Computed values

AM05 run on BaMn₂As₂O (#123), spins up-up-down finished: D(E) averaged from about 0.4 eV below to about 0.4 eV above EF = 0.596 states/eV per atom, spin polarisation near the Fermi level = -9.06 %, maximum local spin moment = 2.756 μ_B, ΔE vs. the calculation with initially parallel spins = 14.53 meV per Mn atom
DFT (PBEsol) run on Sn₈GePb₇ (#81) finished: D(E) averaged from about 0.4 eV below to about 0.4 eV above EF = 0.207 states/eV per atom
AM05 run on HfZrTi₆N₈ (#69) finished: D(E) averaged from about 0.4 eV below to about 0.4 eV above EF = 0.399 states/eV per atom
HSE06 hybrid DFT run on WTiSn2Se8 (C2/m), +1% biaxial strain in the (001) plane (remark: doubtful: the average over energy may be far from the value at the Fermi level itself, and can even change the other way) finished: D(E) averaged from about 0.4 eV below to about 0.4 eV above EF = 0.347 states/eV per atom
HSEsol run on Ag2CuNTe4 (P-42c) finished: D(E) averaged from about 0.4 eV below to about 0.4 eV above EF = 0.256 states/eV per atom
TASK run on Sc₂In₂Al₃As₇ (#8) finished: D(E) averaged from about 0.4 eV below to about 0.4 eV above EF = 0.231 states/eV per atom
HSE06 hybrid DFT run on MgNi2Te3 (P6322) finished: D(E) averaged from about 0.4 eV below to about 0.4 eV above EF = 0.417 states/eV per atom
rev-vdW-DF2 run on Zr₄NiPd₃Sn₄ (#42) finished: D(E) averaged from about 0.4 eV below to about 0.4 eV above EF = 0.865 states/eV per atom
r2SCAN meta-GGA run on MgNi₂O₅ (#63), spins ferromagnetic finished: D(E) averaged from about 0.4 eV below to about 0.4 eV above EF = 0.278 states/eV per atom, spin polarisation near the Fermi level = -0.83 %, maximum local spin moment = 1.165 μ_B
HSE06 hybrid DFT run on Fe₄O₅ (#63) (remark: not the ground state) finished: D(E) averaged from about 0.4 eV below to about 0.4 eV above EF = 0.130 states/eV per atom, spin polarisation near the Fermi level = -100 %, maximum local spin moment = 4.039 μ_B
r2SCAN meta-GGA run on Ba₃La₆CoCu₂ (#162) finished: D(E) averaged from about 0.4 eV below to about 0.4 eV above EF = 1.513 states/eV per atom
HSE06+D3(BJ) run on ZrTi₄Se₁₀ (#164), at 4 GPa finished: D(E) averaged from about 0.4 eV below to about 0.4 eV above EF = 0.188 states/eV per atom
DFT (PBEsol) run on copper(II) hexafluorotitanate (#163) (remark: doubtful: the average over energy may be far from the value at the Fermi level itself, and can even change the other way) finished: D(E) averaged from about 0.4 eV below to about 0.4 eV above EF = 0.321 states/eV per atom
WC run on VFeAs₂ (#26), spins parallel finished: D(E) averaged from about 0.4 eV below to about 0.4 eV above EF = 0.854 states/eV per atom, spin polarisation near the Fermi level = -13.78 %, maximum local spin moment = 1.131 μ_B
r2SCAN meta-GGA run on Fe₇Rh₃PdNi₃ (#99), on the lattice of Fe7Co3PdNi3 (remark: doubtful: it relaxed to a cell whose proportions differ from the given one's by over 8%) finished: D(E) averaged from about 0.4 eV below to about 0.4 eV above EF = 0.865 states/eV per atom, spin polarisation near the Fermi level = -66.35 %, maximum local spin moment = 3.266 μ_B
r2SCAN meta-GGA run on Hf₄TeS (#38) finished: D(E) averaged from about 0.4 eV below to about 0.4 eV above EF = 0.420 states/eV per atom, energy relative to the P-6m2 ordering with 0% unlike pairs = 38.07 meV per atom
optB88-vdW run on Ba₆Zn₂AgIn₃ (#71) finished: D(E) averaged from about 0.4 eV below to about 0.4 eV above EF = 0.793 states/eV per atom
r2SCAN meta-GGA run on Cr₆SnSi (#143) (remark: doubtful) finished: D(E) averaged from about 0.4 eV below to about 0.4 eV above EF = 0.773 states/eV per atom, energy relative to the Pm-3 ordering = -17.30 meV per atom
r2SCAN meta-GGA run on ZrMo₂SnS₈ (#10), at 4 GPa finished: D(E) averaged from about 0.4 eV below to about 0.4 eV above EF = 0.297 states/eV per atom
HISS+SOC run on TaV₂Ni₆Zn₃ (#65) finished: D(E) averaged from about 0.4 eV below to about 0.4 eV above EF = 0.351 states/eV per atom
HSE06 hybrid DFT run on Sn3Bi6SbAs2 (C2/m) finished: D(E) averaged from about 0.4 eV below to about 0.4 eV above EF = 0.485 states/eV per atom
rSCAN run on Ta₃NbMo₂ (#139), I4/mmm order with 67% unlike pairs finished: D(E) averaged from about 0.4 eV below to about 0.4 eV above EF = 0.974 states/eV per atom
SCAN run on Sc₄AsTeSeS (#10) finished: D(E) averaged from about 0.4 eV below to about 0.4 eV above EF = 0.459 states/eV per atom
rev-vdW-DF2 run on HfMo₂S₈ (#12) finished: D(E) averaged from about 0.4 eV below to about 0.4 eV above EF = 0.319 states/eV per atom
MS-PBEl run on Pb₅Se₅Te (#12) finished: D(E) averaged from about 0.4 eV below to about 0.4 eV above EF = 0.560 states/eV per atom
r2SCAN meta-GGA run on Lu₄CSeS (#74) finished: D(E) averaged from about 0.4 eV below to about 0.4 eV above EF = 0.408 states/eV per atom
DFT (PBEsol) run on Pd₂Ni (#139), spins ferromagnetic finished: D(E) averaged from about 0.4 eV below to about 0.4 eV above EF = 1.453 states/eV per atom, spin polarisation near the Fermi level = -50.20 %, G_Hill = 76.33 GPa, E_VRH = 203.9 GPa, elastic stiffness constant C11 = 311.4 GPa, elastic stiffness constant C12 = 128.0 GPa
DFT (PBEsol) run on Sc₈AsP₅Se₂ (#71), on the lattice of Sc8AsP5S2 finished: D(E) averaged from about 0.4 eV below to about 0.4 eV above EF = 0.244 states/eV per atom
HSE06 hybrid DFT run on CuGa₂Te₄ (#39) finished: D(E) averaged from about 0.4 eV below to about 0.4 eV above EF = 0.390 states/eV per atom
DFT (PBEsol) run on TiNbCu4Al2 (P4/mmm), +1% biaxial strain in the (001) plane finished: D(E) averaged from about 0.4 eV below to about 0.4 eV above EF = 0.610 states/eV per atom, spin polarisation near the Fermi level = 1.45 %, maximum local spin moment = 0.465 μ_B, mean in-plane stress σ∥ (positive = tensile) = 1.065 GPa
SCAN+rVV10 run on V₂SSe₃ (#31) finished: D(E) averaged from about 0.4 eV below to about 0.4 eV above EF = 0.477 states/eV per atom, spin polarisation near the Fermi level = 74.98 %, maximum local spin moment = 1.333 μ_B
r2SCAN+D3(BJ) run on HfPtTe₄ (#1) finished: D(E) averaged from about 0.4 eV below to about 0.4 eV above EF = 0.202 states/eV per atom